Simulation summary

According to HSE06+SOC, AlAs/In0.125Ga0.875As0.6875P0.3125 on GaAs(001) has a conduction-band offset (In₀.₁₂₅Ga₀.₈₇₅As₀.₆₈₇₅P₀.₃₁₂₅ minus AlAs) of -0.063 eV, a valence-band offset (AlAs minus In₀.₁₂₅Ga₀.₈₇₅As₀.₆₈₇₅P₀.₃₁₂₅) of -0.469 eV, a calculated band gap of AlAs of 1.971 eV and a calculated band gap of In₀.₁₂₅Ga₀.₈₇₅As₀.₆₈₇₅P₀.₃₁₂₅ of 1.439 eV.

At the DFT (r2SCAN) level, crystalline Ti3MoN4 on amorphous HfO2 (remark: a learned potential made the glass; this method failed its lab check) shows an effective metal work function of 3.947 eV.

According to r2SCAN+rVV10, BaF₂(111) [Fm3̄m] deposited on Cu(111) [Fm3̄m] (remark: this method missed its lab check) has an out-of-plane electronic dielectric constant of the film of 2.30.

At the r2SCAN+rVV10 level, Fd-3m SrPd2(100) on Pm-3m LuMg(100) shows a work of separation per unit area of 3.06 J/m², a minimum atom–atom distance between film and substrate of 2.50 Å and a contact potential Vc of 0.62 eV.

According to HSE06 with r2SCAN's spin-orbit shift, the WSSe/HfS₂ vdW heterojunction has a calculated band gap of HfS₂ of 2.007 eV and a calculated band gap of WSSe of 1.904 eV.

According to r2SCAN+rVV10, SeO₂(100) [P4₂/mbc] deposited on SrCaSi(001) [Pnma] has a work of separation per unit area of 4.39 J/m², a minimum atom–atom distance between film and substrate of 2.14 Å and an interface dipole potential step ΔV of 4.02 eV.

At the r2SCAN+rVV10 with dielectric-dependent hybrid r2SCAN band edges level, AlP(110) [F4̄3m] on GaP(110) [F4̄3m] shows a valence-band offset (AlP minus GaP) of -0.70 eV. Experiment gives the interface of AlP with GaP (zincblende) a valence band offset of 0.55 eV (GaP's edge is the higher).

According to r2SCAN with HSE06 band edges, TiNi on 6H-SiC(0001) (remark: this method failed its lab check) has a φBn of 0.83 eV and a φBp of 2.08 eV.

At the r2SCAN+rVV10 level, Fm-3m Au(110) on F-43m InP(110) (remark: this method failed a lab check: work of separation) shows a work of separation per unit area of 1.58 J/m².

According to r2SCAN+rVV10 with HSE06 band edges, P63/mmc Ti2GaC(0001) on R-3m SmSI(0001) (remark: this method failed a lab check: a barrier's change between two metals on one substrate; 4f levels left out) has a φBn of 0.68 eV and a φBp of 2.49 eV.

According to r2SCAN with HSE06 band edges, GaN(0001) with an Au₂Bi overlayer (remark: this method failed its lab check) has a φBn of 0.91 eV and a φBp of 2.25 eV.

At the r2SCAN+rVV10 level, Hf(0001) on a Li₂O(110) substrate shows an interfacial separation of 2.25 Å.

According to r2SCAN with HSE06 band edges, CdSe(0001) with a ScNi overlayer (remark: this method failed its lab check) has a φBn of -0.33 eV and a φBp of 1.75 eV.

At the r2SCAN+rVV10 level, C(0001) [P6₃/mmc] deposited on LiTaO₃(112̄0) [R3c] (remark: this method failed a lab check: work of separation) shows a work of separation per unit area of 0.29 J/m².

According to r2SCAN+rVV10, Im-3m Ta(110) on P-4m2 CdZnTe2(100) [zincblende (110)] has a minimum atom–atom distance between film and substrate of 2.64 Å and an interface dipole potential step ΔV of 1.16 eV.

According to r2SCAN+rVV10 with HSE06 band edges, Al(111) on KCl(001) (rock salt structure) has a φBn of 2.55 eV.